Computed values

At the DFT-HSE06 level, YZrNO<sub>2</sub> (I2<sub>1</sub>2<sub>1</sub>2<sub>1</sub>) (at 4 GPa) shows a computed band-gap energy of 3.48 eV.
At the SevenNet-0 (machine-learned potential) level, Mg<sub>3</sub>Hg<sub>4</sub>Se<sub>7</sub> (R3m) (R3m order with 43% unlike pairs) shows a volume of 29.1 Å3/atom.
According to r2SCAN+D3(BJ), SrCaP<sub>4</sub>O<sub>8</sub> (Cm) has a ΔE<sub>f</sub> of -2.19 eV atom⁻¹.
At the TM level, BaReF<sub>6</sub> (R-3m) shows a highest spin magnetic moment among all atomic sites of 2.474 μB.